{"compound": "RbTmTe4", "space_group": "P4/nbm", "method": "r²SCAN+rVV10", "enthalpy of formation [eV per atom]": -1.08}
{"compound": "monoclinic Pd3Sr2Si2", "space_group": "C2/m", "method": "DFT (r2SCAN)", "enthalpy of formation [eV per atom]": -0.72}
{"compound": "YUS3", "space_group": "Pnma", "method": "DFT (r2SCAN)", "enthalpy of formation [eV per atom]": -2.17}
{"compound": "Rb3Y2PuTe6", "space_group": "C2/m", "method": "r²SCAN+rVV10", "enthalpy of formation [eV per atom]": -1.59}
{"compound": "Sc2Co5InB2", "space_group": "P4/mbm", "method": "DFT (r2SCAN)", "enthalpy of formation [eV per atom]": -0.39}
{"compound": "orthorhombic HgAg2TlF8", "space_group": "F222", "method": "DFT (r2SCAN)", "enthalpy of formation [eV per atom]": -1.60}
{"compound": "tetragonal NpBiN", "space_group": "P4/nmm", "method": "DFT (r2SCAN)", "enthalpy of formation [eV per atom]": -1.09}
{"compound": "Mg2CoH5", "space_group": "I4mm", "experiment": "Mg2CoH5 (P4/nmm): formation enthalpy -215 kJ/mol", "method": "DFT (r2SCAN)", "enthalpy of formation [eV per atom]": -0.29}
{"compound": "rhombohedral Co8VZr3", "space_group": "R3m", "method": "DFT (r2SCAN)", "enthalpy of formation [eV per atom]": -0.16}
{"compound": "orthorhombic GaBi3Te6", "space_group": "Cmc21", "method": "r²SCAN+rVV10", "enthalpy of formation [eV per atom]": -0.19}
{"compound": "cubic CoMoTi2", "space_group": "Fm-3m", "method": "DFT (r2SCAN)", "enthalpy of formation [eV per atom]": -0.20}
{"compound": "Ca2NiRh3Si4", "space_group": "P-4m2", "method": "DFT (r2SCAN)", "enthalpy of formation [eV per atom]": -0.84}
{"compound": "triclinic NiSeO2", "space_group": "P1", "method": "r²SCAN+U", "enthalpy of formation [eV per atom]": -0.67}
{"compound": "monoclinic VFeZnO4", "space_group": "C2/m", "method": "r²SCAN+U", "enthalpy of formation [eV per atom]": -2.03}
{"compound": "tetragonal IrNi3Mg2Si4", "space_group": "P-4m2", "method": "DFT (r2SCAN)", "enthalpy of formation [eV per atom]": -0.49}
{"compound": "rhombohedral Ir9Sc2Sr", "space_group": "R-3m", "method": "DFT (r2SCAN)", "enthalpy of formation [eV per atom]": -0.45}
{"compound": "orthorhombic ZnAu3Mn2", "space_group": "Cmmm", "method": "DFT (r2SCAN)", "enthalpy of formation [eV per atom]": -0.30}
{"compound": "rhombohedral In4ZnPd2", "space_group": "R-3m", "method": "DFT (r2SCAN)", "enthalpy of formation [eV per atom]": -0.36}
{"compound": "hexagonal Sn3ZnRu2Mg3", "space_group": "P-62m", "method": "DFT (r2SCAN)", "enthalpy of formation [eV per atom]": -0.09}
{"compound": "monoclinic NiSrSb", "space_group": "C2/m", "method": "r²SCAN+rVV10", "enthalpy of formation [eV per atom]": -0.71}
{"compound": "V4SiSe4", "space_group": "Pbam", "method": "r²SCAN+rVV10", "enthalpy of formation [eV per atom]": -0.82}
{"compound": "orthorhombic In3Pd2Ti3", "space_group": "Immm", "method": "DFT (r2SCAN)", "enthalpy of formation [eV per atom]": -0.43}
{"compound": "monoclinic Ga2PtNi", "space_group": "C2/m", "method": "DFT (r2SCAN)", "enthalpy of formation [eV per atom]": -0.45}
{"compound": "triclinic C22H12S2", "space_group": "P1", "method": "r²SCAN+rVV10", "enthalpy of formation [eV per atom]": 0.05}
{"compound": "tetragonal LuFrTe4", "space_group": "P4/nbm", "method": "r²SCAN+rVV10", "enthalpy of formation [eV per atom]": -1.03}
{"compound": "cubic Mn4CaP12", "space_group": "Im-3", "method": "DFT (r2SCAN)", "enthalpy of formation [eV per atom]": -0.43}
{"compound": "monoclinic PuBaCl5", "space_group": "C2/c", "method": "r²SCAN+U", "enthalpy of formation [eV per atom]": -2.58}
{"compound": "tetragonal Au5Sr2Ge", "space_group": "I4mm", "method": "DFT (r2SCAN)", "enthalpy of formation [eV per atom]": -0.55}
{"compound": "monoclinic SnZn3Ir2Ca2", "space_group": "Cm", "method": "DFT (r2SCAN)", "enthalpy of formation [eV per atom]": -0.45}
{"compound": "AuV2Te6", "space_group": "C2/m", "method": "r²SCAN+rVV10", "enthalpy of formation [eV per atom]": -0.33}
{"compound": "tetragonal Mn4ZrSi2", "space_group": "P42/mnm", "method": "DFT (r2SCAN)", "enthalpy of formation [eV per atom]": -0.45}
{"compound": "rhombohedral Zn6RuMg12", "space_group": "R-3", "method": "DFT (r2SCAN)", "enthalpy of formation [eV per atom]": -0.07}